According to r2SCAN, corrected for spin-orbit coupling, BaSnS2 [P21/c] has a calculated E$_{gap}$ of 1.98 eV. As measured, BaSnS2 (P21/c) has a band gap of 2.4 eV (monoclinic).